DFT results

| formula | space group | system | theory | result |
|---|---|---|---|---|
| CuAsN2 | Fdd2 | I-42d order | r²SCAN | lattice parameter a 6.512 Å; cell length b 6.512 Å; cell length c 8.413 Å; ρ 6.200 g cm⁻³; average nearest-neighbour interatomic distance 1.882 Å |
| ScTi3N4 | P63/mmc | - | MACE-MPA-0 (machine-learned potential) | C44 153.0 GPa; Hill-averaged Poisson ratio 0.228; polycrystalline longitudinal elastic wave velocity v_l 9.414 km/s; shear sound speed (polycrystalline) 5.585 km/s; Θ_D (elastic) 856.5 K |